DFT results

the Ta-Nb-In compound TaNb2In (space group P4/mmm) was studied in DFT (r2SCAN), where its resistivity–mean free path product along the worst axis equals 26.3 ×10⁻¹⁶ Ω m².
Ba3YHf2O9 (barium yttrium hafnium oxide) (space group P-3m1) was studied in DFT (r2SCAN), where its resistivity–mean free path product along the worst axis equals 58.6 ×10⁻¹⁶ Ω m² and its charge-current spin polarization Pj equals -100 %.
the Y-Ir-Bi compound Y6IrBi2 (space group P-62m) was studied in r2SCAN+rVV10, where its resistivity–mean free path product along the worst axis equals 66.5 ×10⁻¹⁶ Ω m² and its charge-current spin polarization Pj equals 51 %.
Within DFT (r2SCAN), the Ba-Ni-Pt-Au compound Ba6NiPtAu2 (space group R3) is found to have a resistivity–mean free path product along the worst axis of 63.5 ×10⁻¹⁶ Ω m².